Simulation summary

diamond cubic Si [Fd-3m], Cu on Si's site, charge 0, spin 1/2, about Cs symmetry, nucleus: Si with 4 Si at 2.36 to 2.37 Å, 4.46 Å from the atom with the most spin, mean of 2 alike / DD-PBE0 on HSE06 geometries (remark: not the lowest state that a search found; not HSE06's ground state; may be spin-contaminated; sensitive to the k-mesh) / Voronoi spin population of the atom: 0.023 electrons
rutile GeO2 [P42/mnm], F on O's site next to a vacancy of Ge, charge -2, spin 1/2, about Cs symmetry, nucleus: O with 2 Ge at 1.77 to 1.78 Å, 2.79 Å from the atom with the most spin, mean of 2 alike / r2SCAN on HSE06 geometries / Voronoi spin population of the atom: 0.037 electrons